DFT results

Crystal & Space group & Case & Functional & Conduction band minimum below the vacuum level [eV] \\
\hline
(110)-oriented AsHSr surface & No. 11 & 12.6 Å thick film & r2SCAN & 2.62 \\